First-principles data

Task: estimate the RPBE//rev-vdW-DF2 result for HCHO on the (111) surface of rhodium precovered with 11.9 fluorine atoms per nm² (surface cell area 1.01 nm²) (remark: the same calculation in rev-vdW-DF2 missed its lab check on clean surfaces).
Answer: adsorption energy (negative if bound) -0.36 eV and change in adsorption energy from the clean surface (positive if weaker) -0.02 eV

Task: estimate the optB88-vdW//rev-vdW-DF2 result for atomic Cl adsorbed on Si-terminated tetragonal MoSi2(112) precovered with 6.5 Br per nm² (1.24 nm² cell) (remark: the same calculation in rev-vdW-DF2 missed its lab check on clean surfaces; the surface itself rearranges; the layer has a lower arrangement that the search missed).
Answer: adsorption energy (negative if bound) -3.22 eV and change in adsorption energy from the clean surface (positive if weaker) 0.55 eV

Q: What does RPBE-D3//r²SCAN+rVV10 give for SiH2Cl2 on an amorphous Ta2O5 film surface with [OH] = 4.7 nm⁻² (coverage 0.79 × 10¹⁴ cm⁻², molecular state) (remark: not checked against measurements; one small patch, and a learned potential made the glass; the surface is metastable, as it has a lower form; at best metastable, as a reacted form is lower in r2SCAN+rVV10)?
A: The adsorption energy (negative if bound) is -0.79 eV.

Task: estimate the RPBE//rev-vdW-DF2 result for RuCl2(CO)3 adsorbed on Al-terminated RuAl(100) precovered with 13.0 H per nm² (surface cell area 1.07 nm²) (remark: the same calculation in rev-vdW-DF2 missed its lab check on clean surfaces; the layer rearranges into a higher form than its reference, and a lower one may exist; it may split as it lands).
Answer: adsorption energy (negative if bound) -2.98 eV